Calculated properties

crystal; space group; theory; result
monoclinic Ba₆Na₂O₁₅Si₄; P2₁/c, monoclinic; r²SCAN; "modulus of rigidity (G) 44 GPa; E 111 GPa"
triclinic dilithium diselenide; P1̄, triclinic; HSE; theoretical band-gap energy 1.53 eV